Task: estimate the WC result for Mn3Pd3SiGe2 (P-62m) (remark: doubtful: it includes the strain energy of another functional's geometry).
Answer: energy of mixing from MnPdGe and MnPdSi in the P-62m structure -12.51 meV/atom